DFT results

Formula & System & Theory & Remark & Log10 of the uptake rate on H-terminated Ge over that on SiO2 (150 °C) \\
\hline
H-Ge(100) (2×1, singly terminated dimer atoms) relative to a-SiO$_{2}$ at a surface OH coverage of 4.1 nm⁻² & initial uptake of tricarbonyl(trimethylenemethane)ruthenium with no inhibitor, partial pressure of the precursor: 10 Pa & transition-state theory on rev-vdW-DF2//r2SCAN+rVV10 (no better than guessing on published processes) & this method missed its lab check on sticking probabilities; first steps on ideal surfaces, not a film's selectivity; one patch of a glass that a learned potential made; the reference surface relaxed to a lower form; the slab has a lower form; this approach missed its lab check on selectivity & -6.2 \\